DFT results

reaction W((CH3)3CN)2(N(CH3)2)* → W((CH3)3CN)(N(CH3)2)* + (CH3)3CN* on Si-terminated tetragonal WSi2(112) / rev-vdW-DF2 / d(W–N) at the transition state for the bond being cleaved 3.48 angstrom / rigid-slab imaginary frequency at the first-order saddle point, given as a positive number 35 1/cm / net Bader charge on the adsorbate in the activated complex -1.36 e / ZPE difference between transition state and initial state -0.07 eV
reaction W(N(CH3)2)* + H* → W* + HN(CH3)2* on W(110) / rev-vdW-DF2 (remark: the saddle is only one stage's, and another may be higher; DFT didn't follow the whole path) / d(W–N) at the transition state for the bond being cleaved 2.80 angstrom / N–H distance in the transition state, forming bond 1.04 angstrom / rigid-slab imaginary frequency at the first-order saddle point, given as a positive number 159 1/cm / net Bader charge on the adsorbate in the activated complex -0.11 e / ZPE difference between transition state and initial state 0.13 eV